{"compound": "Ti2N (dititanium nitride)", "space_group": "P4_2/mnm", "system": "anti-rutile-type structure, in tension along [001], other stresses relaxed", "method": "DFT (r2SCAN)", "smallest titanium–nitrogen separation at maximum stress between atoms that were neighbours at zero strain [angstrom]": 1.92, "maximum Ti–N bond length at peak stress (bonds as defined in the unstrained crystal) [angstrom]": 2.37}